Calculated properties

## 4H-SiC(0001) surface with each topmost Si atom terminated by one H atom, etch step (*C)3SiH + HF(g) → (*C)2SiHF + *CH (HF breaking the Si-C back bond), 0.98 nm² cell
HSE06-D3(BJ)//r²SCAN+rVV10 results
remark: on the hexagonally stacked one of this polytype's two terraces
calculated band gap of the thin slab before the reaction step, including surface states: 3.44 eV
energy of the highest occupied state of the initial slab, referenced to vacuum: -6.51 eV
vacuum-aligned LUMO level of the starting slab: -3.07 eV
calculated thin-slab band gap including surface states at the transition state: 3.39 eV
calculated bandgap of the thin slab with surface states in the adsorbed-product configuration: 3.39 eV

## Ge(111), with one H on each top Ge atom, etch step (*Ge)3Ge(OH) + HF(g) → (*Ge)2GeF(OH) + *GeH (HF breaking the Ge-Ge back bond), 1.25 nm² cell
HSE06-D3(BJ)//r²SCAN+rVV10 results
remark: a structure isn't fully relaxed; its k-points omit Γ, so the gap may be too wide
calculated band gap of the thin slab before the reaction step, including surface states: 1.82 eV
energy of the highest occupied state of the initial slab, referenced to vacuum: -4.94 eV
vacuum-aligned LUMO level of the starting slab: -3.12 eV

## F-terminated Si(110) (one F per surface Si atom), etch step (*Si)(*SiF)SiF2 + H(g) → (*Si)SiHF2 + *SiF• (H• breaking the Si-Si chain bond; once the site has reacted with 1 F2), 1.25 nm² cell
HSE06-D3(BJ)//r²SCAN+rVV10 results
remark: its k-points omit Γ, so the gap may be too wide
calculated band gap of the thin slab before the reaction step, including surface states: 2.45 eV
energy of the highest occupied state of the initial slab, referenced to vacuum: -7.45 eV
vacuum-aligned LUMO level of the starting slab: -4.99 eV
calculated bandgap of the thin slab with surface states in the adsorbed-product configuration: 1.40 eV

## β-Si3N4(10-10) with 4.5 NH2 and 4.5 NH per nm², reaction NH2* + aniline → NHPh* + NH3 (surface group's replacement), 1.32 nm² cell
HSE06-D3(BJ)//r²SCAN+rVV10 results
calculated thin-slab band gap including surface states before the reaction: 4.67 eV
energy of the slab's highest occupied state with respect to vacuum prior to reaction: -5.52 eV
E_LUMO − E_vac of the slab before reaction: -0.85 eV
calculated E_LUMO − E_HOMO of the thin slab after the step (surface states counted, any volatile product removed): 4.46 eV
E_HOMO − E_vac of the slab after the reaction step with any gaseous product removed: -5.41 eV
E_LUMO of the reacted slab vs. vacuum (any gas-phase product removed): -0.95 eV

## AlN(10-10) with each topmost Al capped by one OH and each topmost N by one H, etch step *Al + *OH + HCl(g) → *Al-Cl + H2O(g) (HCl turning OH into H2O), 0.93 nm² cell
HSE06-D3(BJ)//r²SCAN+rVV10 results
remark: the surface is metastable, as it has a lower form
calculated band gap of the thin slab before the reaction step, including surface states: 5.85 eV
energy of the highest occupied state of the initial slab, referenced to vacuum: -7.55 eV
vacuum-aligned LUMO level of the starting slab: -1.69 eV
calculated post-step slab gap (thin slab, incl. surface states, free of gaseous products): 5.89 eV
E_HOMO − E_vac of the slab (after the step, any gaseous product desorbed): -7.88 eV
slab LUMO energy vs. vacuum after reaction, with any gas-phase product removed: -1.99 eV

## α-cristobalite SiO2(101) with a surface F concentration of 4.9 × 10¹⁴ atoms/cm², etch step (*O)SiF3 + HF(g) + H2O(g) → *OH + H2O(g) + SiF4(g) (HF breaking the last Si-O back bond, with H2O as the proton's relay; once the site has reacted with 2 HF), 1.63 nm² cell
HSE06-D3(BJ)//r²SCAN+rVV10 results
calculated band gap of the thin slab before the reaction step, including surface states: 8.10 eV
energy of the highest occupied state of the initial slab, referenced to vacuum: -10.12 eV
vacuum-aligned LUMO level of the starting slab: -2.02 eV
calculated post-step slab gap (thin slab, incl. surface states, free of gaseous products): 7.90 eV
E_HOMO − E_vac of the slab (after the step, any gaseous product desorbed): -9.81 eV
slab LUMO energy vs. vacuum after reaction, with any gas-phase product removed: -1.91 eV

## Si0.5Ge0.5(100)(2×1) with two H per dimer (one on each atom), etch step (*Si)Ge(OH)3 + H2O(g) → *SiH + Ge(OH)4(g) (H2O breaking the last Ge-Si back bond; once the site has reacted with 2 H2O), at the Ge that starts bonded to O at 1.78, O at 1.79, O at 1.80 and Si at 2.39 Å, whose 2.39 Å bond breaks, 1.22 nm² cell
HSE06-D3(BJ)//r²SCAN+rVV10 results
remark: its k-points omit Γ, so the gap may be too wide; one random arrangement of the alloy
calculated band gap of the thin slab before the reaction step, including surface states: 2.18 eV
energy of the highest occupied state of the initial slab, referenced to vacuum: -5.21 eV
vacuum-aligned LUMO level of the starting slab: -3.03 eV

## H-covered AlN(0001), neutral Ga atom on Al's site, H on three top atoms in four, 1.00 nm² cell
HSE06-D3(BJ)//r²SCAN+rVV10 results
remark: its k-points omit Γ, so the gap may be too wide
calculated gap of the thin slab with its surface states (with Ga in the third atomic layer): 4.84 eV
highest occupied level of the slab (with Ga in the third atomic layer, relative to vacuum): -8.66 eV
lowest unoccupied level of the slab (with Ga in the third atomic layer, relative to vacuum): -3.82 eV
calculated gap of the thin slab with its surface states (with Ga in the fifth atomic layer): 4.81 eV
highest occupied level of the slab (with Ga in the fifth atomic layer, relative to vacuum): -8.65 eV
lowest unoccupied level of the slab (with Ga in the fifth atomic layer, relative to vacuum): -3.84 eV

## 4H-SiC(11-20) covered by adsorbed hydrogen, neutral Sn atom on Si's site, 1.07 nm² cell
r²SCAN+rVV10 results
remark: its k-points omit Γ, so the gap may be too wide
calculated gap of the thin slab with its surface states (with Sn in the top atomic layer): 3.53 eV
calculated gap of the thin slab with its surface states (with Sn in the second atomic layer): 3.53 eV

## slab of InP(001)-2×2 with an adlayer of H atoms, reaction InCl(g) → InCl* (adsorption of a growth species), one H on each dimer, 1.39 nm² cell
HSE06-D3(BJ)//r²SCAN+rVV10 results
remark: its k-points omit Γ, so the gap may be too wide
calculated gap of the thin slab with its surface states (before adsorption): 1.90 eV
highest occupied level of the slab (before adsorption, relative to vacuum): -5.30 eV
lowest unoccupied level of the slab (before adsorption, relative to vacuum): -3.40 eV
calculated gap of the thin slab with its surface states (with the molecule adsorbed): 1.98 eV
highest occupied level of the slab (with the molecule adsorbed, relative to vacuum): -5.17 eV
lowest unoccupied level of the slab (with the molecule adsorbed, relative to vacuum): -3.19 eV

## monolayer MoS2, with one top S in 16 missing, etch step Cl2(g) → Cl (held as an anion, near the surface but with no covalent bond to it) + Cl (on 3 Mo) (Cl2 breaking its Cl-Cl bond), 1.40 nm² cell
HSE06-D3(BJ)//r²SCAN+rVV10 results
remark: its k-points omit Γ, so the gap may be too wide
calculated band gap of the thin slab before the reaction step, including surface states: 1.68 eV
energy of the highest occupied state of the initial slab, referenced to vacuum: -6.28 eV
vacuum-aligned LUMO level of the starting slab: -4.60 eV
calculated bandgap of the thin slab with surface states in the adsorbed-product configuration: 1.56 eV

## amorphous Si2N2O surface bearing 1.7 NH2 groups, 3.4 OH groups and 3.4 NH groups per square nanometer, etch step (*NH)2(*O)SiF + HF(g) → (*NH)(*O)SiF2 + *NH2 (HF breaking the Si-N back bond), at the Si that starts bonded to F at 1.59, O at 1.64, N at 1.69 and N at 1.71 Å, whose 1.71 Å bond breaks, 1.18 nm² cell
HSE06-D3(BJ)//r²SCAN+rVV10 results
remark: one patch of a glass that a learned potential made; one site of one small amorphous model; the surface is metastable, as it has a lower form
calculated band gap of the thin slab before the reaction step, including surface states: 5.19 eV
energy of the highest occupied state of the initial slab, referenced to vacuum: -6.20 eV
vacuum-aligned LUMO level of the starting slab: -1.01 eV
calculated thin-slab band gap including surface states at the transition state: 5.26 eV